reaction TiF4* + SiCl3* → TiF3* + SiCl3F* on Si-terminated C49-TiSi2(021) (axes a < c < b) by rev-vdW-DF2 (remark: the saddle is only one stage's, and another may be higher; DFT didn't follow the whole path) -> titanium-fluorine distance in the activated complex (bond being broken) 1.97 angstrom, F-Si separation at the saddle point for the nascent bond 2.17 angstrom, absolute value of the transition-state imaginary frequency, frozen slab 110 cm-1, q_ads(TS), net Bader charge -0.58 e, ΔE_ZPE‡ for the forward reaction -0.02 eV